## PtCu3Al6 in P3m1, under biaxial strain of +2.4% in the (0001) plane, other dimensions fixed
DFT (PBEsol) results
density of states within about 0.2 eV of the Fermi level: 0.288 states/eV per atom
energy relative to the unstrained cell: 14.34 meV/atom
mean in-plane stress, positive in tension: 6.016 GPa

## Au2Ag3 in I4/mmm
SevenNet-l3i5 (machine-learned potential) results
shear modulus (Hill average): 20.00 GPa
Young's modulus (Hill average): 56.67 GPa
energy relative to the R-3m structure: 0.11 meV/atom
Poisson's ratio (Hill average): 0.417
longitudinal speed of sound in a polycrystal: 3.259 km/s
transverse speed of sound in a polycrystal: 1.232 km/s

## TlInB2O6 in R-3, under biaxial strain of -3% in the (11-20) plane
r2SCAN meta-GGA results
lattice constant c: 15.34 Å
density: 6.800 g/cm³
mean distance to the nearest neighbour: 1.528 Å
shortest distance from In to its first shell of neighbours: 2.108 Å
longest distance from In to its first shell of neighbours: 2.178 Å
strain normal to the (11-20) plane: 2.728 %

## V2InC in P63/mmc
DFT (PBEsol) results
lattice constant a: 2.985 Å
lattice constant c: 13.43 Å
density: 7.332 g/cm³
mean distance to the nearest neighbour: 2.233 Å

## ordered GaSb0.25As0.75 in Cmc21
r2SCAN50 results
remark: doubtful: it includes the strain energy of another functional's geometry
energy relative to the P63mc order: 3.985 meV/atom

## MnAgCu2 in R-3m, at 10 GPa
DFT (PBEsol) results
density of states within about 0.4 eV of the Fermi level: 0.434 states/eV per atom
largest spin moment on one atom: 3.545 μB

## Co2NiCu in P21/m, -3% uniaxial strain along [100]
r2SCAN meta-GGA results
density of states within about 0.2 eV of the Fermi level: 0.870 states/eV per atom
spin polarisation near the Fermi level: -65.75 %
largest spin moment on one atom: 1.931 μB
energy relative to the unstrained cell: 7.361 meV/atom
uniaxial stress, positive in tension: -6.638 GPa

## KCNS in Pbcm, +3% strain along the [100] axis, no transverse cell relaxation
DFT (PBEsol) results
energy relative to the unstrained cell: 1.413 meV/atom
uniaxial stress, positive in tension: 0.846 GPa

## Ag2HgSiS2Se2 in C2
PET-MAD-S 1.6 (machine-learned potential) results
volume: 23.9 Å³/atom

## Lu2S2Te in P-3m1
DFT (PBEsol) results
calculated band gap: 1.25 eV

## C10H6Br2N2O4 in P-1, at 1 GPa
r2SCAN+D3(BJ) results
volume: 11.3 Å³/atom

## ordered ZnS0.6Se0.4 in R3m, -1.5% [0001] uniaxial strain
r2SCAN meta-GGA results
electron effective mass: 0.17 m_e